r²SCAN + SOC gives Rb2KCdCl5 [Immm] a r²SCAN energy gap with spin-orbit interaction of 4.24 eV. r²SCAN + SOC predicts that BiAuIn$_4$Se$_8$ (bismuth gold indium selenide) [R3m] has a r²SCAN energy gap with spin-orbit interaction of 0.11 eV. r²SCAN + SOC gives TlAcTe$_2$ (thallium actinium telluride) [R$\bar{3}$m] a r²SCAN energy gap with spin-orbit interaction of 1.45 eV. r²SCAN + SOC gives C$_{14}$H$_{15}$N$_3$OS$_2$ [P$\bar{1}$] a r²SCAN energy gap with spin-orbit interaction of 2.92 eV. r²SCAN + SOC predicts that Ti$_2$ON$_2$ [P1] has a r²SCAN energy gap with spin-orbit interaction of 1.29 eV. r²SCAN + SOC predicts that Cs$_5$AuI$_4$ (cesium gold iodide) [I4/m] has a r²SCAN energy gap with spin-orbit interaction of 3.77 eV. r²SCAN + SOC predicts that intermetallic Ba$_8$AuBi$_5$ [I$\bar{4}$] has a r²SCAN energy gap with spin-orbit interaction of 0.37 eV. r²SCAN + SOC gives Ba2Ag2SbP [P-6m2] a r²SCAN energy gap with spin-orbit interaction of 0.12 eV.